{"formula": "K3USb3Se8", "sg": "R-3m", "xc": "r²SCAN+rVV10", "spacing between the uppermost valence band and the next one of like spin [eV]": 0.00}
{"formula": "CaLaFeTiO6", "sg": "Pc", "xc": "r²SCAN+U", "spacing between the uppermost valence band and the next one of like spin [eV]": 0.00}